crystal  space group  system  theory  remark  result
trigonal Pt-In compound Pt2In3  P-3m1, No. 164  yttrium atom occupying an indium lattice site (11-fold site), 1 in 18  SCAN  doubtful: it includes the strain energy of another functional's geometry  energy of substitution -1.68 eV
Rb2AgBr3Cl  Amm2  -  LAK  doubtful: it includes the strain energy of another functional's geometry  formation energy per atom -1.49 eV/atom
Sn2Ge4Te3S3  Pm  -  DFT (PBEsol)  doubtful: the gap is so narrow that the bands may be inverted  effective mass of electrons 0.14 mₑ
monoclinic BiSeCl  P21/m, No. 11  -  rVV10  -  Voigt–Reuss–Hill shear modulus 12.02 GPa; modulus of elasticity (Hill average) 31.08 GPa; ν (Hill average) 0.293